Simulation summary

(100)-oriented β-ZrF₄ surface, top Zr atom (originally bonded to 6 F) carrying 4 OiPr (the surface has 4 F fewer), 1.54 nm² supercell by r2SCAN+rVV10 (remark: a state may be metastable) => net Bader charge on the Zr atom 2.67 e, summed ligand Bader charge -2.29 e, displacement of the Zr atom away from the surface 1.74 angstrom, minimum Zr-surface bond length 2.23 angstrom, CN of Zr to the surface (remaining bonds, excluding ligands) 2